## Si(100)-(2×1) passivated with one H per dimer atom (two per dimer), etch step H2O2(g) → H2O (near the surface, with no covalent bond to it) + O (on the site's own Si and its neighbour Si), with the surface's Si-Si parted (the first reaction of H2O2 near the Si-H end group's bond of (*Si)2(*SiH)SiH), 1.18 nm² cell
rev-vdW-DF2//r2SCAN+rVV10 results
remark: r2SCAN+rVV10 missed its lab check on barriers; another bond may react more easily
reaction barrier with respect to the adsorbed reactant: 0.64 eV
TS energy relative to separated reactants: 0.37 eV
reverse activation energy: 5.48 eV
largest cumulative energy rise between any state and a later one on the reaction pathway: 0.64 eV

## α-cristobalite SiO₂(101) with a surface fluorine density of 4.9 nm⁻², etch step (*O)3SiF + CH3F(g) → (*O)2SiF2 + *OCH3 (CH3F breaking the Si-O back bond), 1.63 nm² cell
r2SCAN+rVV10 results
remark: this method missed its lab check on barriers
reaction barrier measured from the adsorbed initial state: 2.70 eV
barrier height relative to the separated reactants: 2.38 eV
reverse activation energy: 2.28 eV
overall forward barrier (maximum energy rise between any two states in reaction order): 2.70 eV